We ran r²SCAN+U on NaMnAsO4 in R-3 (element: Na) and found that its average Na binding energy is 4.03 eV/atom, its mean deinsertion voltage from the starting composition to the Na-free host is 4.03 V, its volume change upon sodium uptake relative to the sodium-free structure is 35.7 %, its decomposition energy after full sodium extraction (negative if stable) is 180 meV atom⁻¹ and its E_hull after complete Na extraction is 180 meV atom⁻¹. We ran DFT (r2SCAN) on Na2NiTiO4 in P2/c (element: Na) and found that its average Na binding energy is 3.33 eV/atom, its mean deinsertion voltage from the starting composition to the Na-free host is 3.33 V, its volume change upon sodium uptake relative to the sodium-free structure is 27.4 %, its decomposition energy after full sodium extraction (negative if stable) is 166 meV atom⁻¹ and its energy per unit mass of cathode active material vs. Na is 826 Wh/kg. When NaFeGaF6 in P42nm (element: Na) is calculated with DFT (r2SCAN), the average Na binding energy is 3.18 eV/atom, the mean deinsertion voltage from the starting composition to the Na-free host is 3.18 V, the volume change upon sodium uptake relative to the sodium-free structure is 11.2 %, the decomposition energy after full sodium extraction (negative if stable) is 45 meV atom⁻¹ and the average voltage for full Na extraction is 3.18 V. When NaMnB2O5 in C2/c (element: Na) is calculated with r²SCAN+U, the average Na binding energy is 3.90 eV/atom, the mean deinsertion voltage from the starting composition to the Na-free host is 3.90 V, the volume change upon sodium uptake relative to the sodium-free structure is 15.7 %, the decomposition energy after full sodium extraction (negative if stable) is 83 meV atom⁻¹ and the average voltage for full Na extraction is 3.90 V. We ran DFT (r2SCAN) on Na2Mn(SO4)F2 in C2/c (element: Na) and found that its average Na binding energy is 3.91 eV/atom, its mean deinsertion voltage from the starting composition to the Na-free host is 3.91 V, its volume change upon sodium uptake relative to the sodium-free structure is 7.8 %, its decomposition energy after full sodium extraction (negative if stable) is 24 meV atom⁻¹ and its energy per unit mass of cathode active material vs. Na is 891 Wh/kg. We ran r²SCAN+U on NaV2O4 in Ama2 (element: Na) and found that its average Na binding energy is 3.10 eV/atom, its mean deinsertion voltage from the starting composition to the Na-free host is 3.10 V, its volume change upon sodium uptake relative to the sodium-free structure is 7.4 %, its decomposition energy after full sodium extraction (negative if stable) is 154 meV atom⁻¹ and its max. strain at 100% Na removal is 6.0 %. When NaCaV2Se4 in P2/m (element: Na) is calculated with r²SCAN+rVV10, the average Na binding energy is 1.97 eV/atom, the mean deinsertion voltage from the starting composition to the Na-free host is 1.97 V, the volume change upon sodium uptake relative to the sodium-free structure is 6.8 %, the decomposition energy after full sodium extraction (negative if stable) is 76 meV atom⁻¹ and the binding energy averaged over the Na atoms is 1.97 eV. When Na2NiF4 in P21/c (element: Na) is calculated with DFT (r2SCAN), the average Na binding energy is 5.50 eV/atom, the mean deinsertion voltage from the starting composition to the Na-free host is 5.50 V, the volume change upon sodium uptake relative to the sodium-free structure is 53.0 %, the decomposition energy after full sodium extraction (negative if stable) is 40 meV atom⁻¹ and the energy per unit mass of cathode active material vs. Na is 1632 Wh/kg. When Na2SrCo(PO4)2 in P21/c (element: Na) is calculated with r²SCAN+U, the average Na binding energy is 4.29 eV/atom, the mean deinsertion voltage from the starting composition to the Na-free host is 4.29 V, the volume change upon sodium uptake relative to the sodium-free structure is 11.7 %, the decomposition energy after full sodium extraction (negative if stable) is 104 meV atom⁻¹ and the energy per unit mass of cathode active material vs. Na is 601 Wh/kg. We ran r²SCAN+U on NaMnP2O7 in C2 (element: Na) and found that its average Na binding energy is 4.23 eV/atom, its mean deinsertion voltage from the starting composition to the Na-free host is 4.23 V, its volume change upon sodium uptake relative to the sodium-free structure is 15.9 %, its decomposition energy after full sodium extraction (negative if stable) is 38 meV atom⁻¹ and its average voltage for full Na extraction is 4.23 V.